Computed values

formula, space group, system, theory, remark, result, observed
Ti2N2S, Cmc21, -, DFT (PBEsol), -, theoretical density 2.924 g/cm^3; average distance from each atom to its closest neighbor 1.968 Å; cell parameter a 11.31 Å; b-axis length 5.902 Å; c lattice constant 5.302 Å; average bond length from S to its 2 closest atoms 2.279 Å, -
cubic SrTiO3, Pm-3m, "point defect V_Sr (q = 0), 40-atom cell, from the pure elements", PET-OMat-S (machine-learned potential), -, defect formation energy 8.0 eV, -
L10 PtNi(110) surface, -, 9.5 Å film, DFT (PBEsol), -, average distance from each atom to its closest neighbor 2.562 Å; height difference between the highest and lowest nuclei in the film 7.526 Å; shortest nearest-neighbor distance 2.536 Å, -
ordered Ta0.5Nb0.5C, P-6m2, -, PET-OMat-S (machine-learned potential), -, V/N 13 Å³ per atom, -
ZnSnAsP(010) surface, Cc, 12.2 Å film, WC, -, computed smallest valence-to-conduction band gap at the same k-point 0.848 eV, -
Y3TlZnP4, P-43m, -, PET-OMat-S (machine-learned potential), -, formation enthalpy -0.8 eV atom⁻¹, -
B3P2As, Imm2, "point defect Sn_As, 1 in 5", DFT (r2SCAN), -, "cell parameter a 3.271 Å; b-axis length 9.841 Å; c lattice constant 4.662 Å; doped-site bond distance d_avg, averaged over the 4 nearest neighbours 2.210 Å; volumetric strain based on volume per atom 1.784 %", -
TiSiC2, Cm, "point defect P_C (site 3 of 10), 1 in 20", HSEsol, -, computed width of the largest electronic gap close to EF 0.668 eV; computed energy gap between occupied and unoccupied states 0.632 eV; total magnetic moment per cell 1 Bohr magnetons; highest spin moment of any atom 0.113 Bohr magnetons, -
wurtzite AlAs(11-20) surface, -, 6.1 Å film, hybrid DFT (HSE06), -, computed smallest valence-to-conduction band gap at the same k-point 2.054 eV, "bulk AlAs (F-43m): smallest direct gap 3.02 eV (298 K, at zone centre)"
ordered Co2As0.25P0.75, Pm, -, DFT (PBEsol), -, theoretical density 8.399 g/cm^3; average distance from each atom to its closest neighbor 2.189 Å; cell parameter a 5.456 Å; b-axis length 3.496 Å; c lattice constant 6.628 Å; β (conventional cell) 90.23 deg, -
ordered Al0.25In0.5Ga0.25As, P-42m, -, DFT (PBEsol), -, V/N 25 Å³ per atom, -
body-centered cubic K(111) surface, -, 7.6 Å film, RPBE, "doubtful: the k-mesh, or the interpolation on it, may be too coarse", electron work function 2.0 eV, "K (bcc, Im-3m): work function 2.15 eV (thermionic)"
Co3RhAl4, Im-3m, "point defect Fe_Al, 1 in 16", DFT (PBE), doubtful, ΔE_sub 1.5 eV, -
VSnS3Se, Cm, "atomically thin sheet, 1 layer", PBE+D3(BJ), -, magnetic moment 0.1 Bohr magnetons per atom, -
Al(110) surface, Fm-3m, 12.8 Å film, PBEsol+D3(BJ), doubtful, density of electronic states g(E) within roughly 0.2 eV on either side of the Fermi level 0.433 states/eV per atom, -
In3Al3AsSb5, Pm, "point defect As_Sb (q = 0) (site 4 of 5), 24-atom cell, from the pure elements", DFT (PBEsol), -, defect formation energy -0.3 eV, -
wurtzite MgTe(10-10) surface, -, 11.9 Å film, DFT (r2SCAN), -, average distance from each atom to its closest neighbor 2.740 Å; height difference between the highest and lowest nuclei in the film 9.702 Å; shortest nearest-neighbor distance 2.666 Å, -
1T-TiSe2, P-3m1, "atomically thin sheet, 1 layer", optB88-vdW, -, cleavage energy Ecl 0.4 J/m^2, -
Mo3S4Se2, Cm, -, r2SCAN+D3(BJ)-ATM, -, harmonic average of the effective mass of holes over crystal directions 0.726 m_e, -
SnZnSe2, R3m, -, DFT (LDA), doubtful: the gap is so narrow that the bands may be inverted, harmonic average of the effective mass of holes over crystal directions 0.228 m_e, -
Hf2TiN3, Immm, "(001) surface, 9.4 Å film", DFT (PBEsol), -, γ_surf 3.1 J/m^2, -
In3P2As(010) surface, Imm2, 12.6 Å film, DFT (PBEsol), -, EA 4.3 eV, -
M'-YTaO4, -, "point defect V_O (q = 0) (3-fold site), 24-atom cell, from the pure elements", vdW-DF-C09, doubtful: it includes the strain energy of another functional's geometry, defect formation energy 7.1 eV, -
Al5P2As3, R3m, -, DFT (PBE), -, V/N 22 Å³ per atom, -